crystal; system; method; remark; Gibbs energy barrier at 25 °C (largest rise from the reactants or any minimum reached first) [kJ/mol]
Si-O bond cleavage of the [Si(OH)3-OAl(OH)3]⁻ cluster (model of Al silicate) by HF (aq); 3 additional explicit water molecules, 1 M etchant, associative pathway, not the lowest path found; PBE0-D3(BJ)/SMD//B3LYP-D4; "this method missed its lab check; the metal has fewer neighbors than in many solids, so may react far more easily than its film; the metal may hold too few waters; forms with a further bridge, which can be much lower, were left out"; 69.3